Simulation summary

r2SCAN+rVV10 predicts that KSbBr6 (P4_2/m) has a DOS-weighted average of E − E_VBM over occupied Br 4p states of -1.30 eV.